Computed values

crystal & symmetry & method & remark & average volume per atom [Å³/atom] \\
\hline
Mg$_2$PbGeO$_4$ & Cm & MACE-MPA-0 (machine-learned potential) & doubtful: it relaxed to a cell whose proportions differ from the given one's by over 8% & 15 \\